- a C vacancy with added 2 H near the interface of SiO2 on the polar faces of 4H-SiC, 3.8 Å into the 4H-SiC from interface 1, the Si face, (0001), of 4H-SiC against SiO2: DFT-HSE06 (remark: one site in one model; this method missed its lab check) ε(+2/+1) − E_VBM, 4H-SiC 1.39 eV, ε(+1/0) − E_VBM, 4H-SiC 1.53 eV, ε(0/-2) − E_VBM, 4H-SiC 2.92 eV